| Formula | Symmetry | Case | Method | Remark | Common logarithm of the vacancy content per matrix atom that puts half of the C in C–vacancy complexes at 100 °C | Common logarithm of the vacancy content per matrix atom that puts half of the C in C–vacancy complexes at 400 °C | Common logarithm of the vacancy content per matrix atom that puts half of the C in C–vacancy complexes at 800 °C |
|---|---|---|---|---|---|---|---|
| Ni2Si | Pnma | C trapped at a vacancy of Ni, the lowest of the inequivalent Ni sites | RPBE on rescaled r2SCAN geometries | not checked against measurements | -5.0 | -3.2 | -2.4 |
| V | Im-3m | C trapped at a vacancy | PBEsol on rescaled r2SCAN geometries | not checked against measurements; run without spin, though r2SCAN would give the crystal moments | -6.2 | -3.8 | -2.8 |
| tantalum nitride | P-6m2, #187 | one C atom captured by the N monovacancy | r2SCAN+rVV10 on rescaled r2SCAN geometries | not checked against measurements | -131.1 | -72.3 | -45.1 |
| copper dialuminide | I4/mcm, #140 | one C atom captured by the Cu monovacancy | RPBE on rescaled r2SCAN geometries | not checked against measurements | -5.5 | -3.7 | -2.9 |
| ruthenium monosilicide | Pm-3m, #221 | one C atom captured by the Ru monovacancy | r2SCAN+rVV10 on rescaled r2SCAN geometries | not checked against measurements | -14.7 | -8.6 | -5.8 |
| platinum dialuminide | Fm-3m, #225 | one C atom captured by the Pt monovacancy | r2SCAN+rVV10 on rescaled r2SCAN geometries | not checked against measurements; a lower, broken-up form of the interstitial isn't counted | -39.8 | -22.5 | -14.5 |
| dititanium nitride | P42/mnm, #136 | one C atom captured by the N monovacancy | RPBE on rescaled r2SCAN geometries | not checked against measurements; the lowest interstitial has a host atom off its site, which may take a high barrier to reach; in the undisturbed crystal it would dissolve less, bind to vacancies much more strongly and perhaps move faster | -25.9 | -14.1 | -8.6 |
| cobalt | Fm-3m, #225 | one carbon atom captured by a single vacancy, ferromagnetic phase | r2SCAN on rescaled RPBE geometries | not checked against measurements; this functional tends to overestimate metals' moments | -5.6 | -3.5 | -2.6 |